SrAuSi [P-6m2], Ga substituting for Si, 1 in 8 by TM -> density of states within about 0.4 eV of the Fermi energy 0.561 states/eV per atom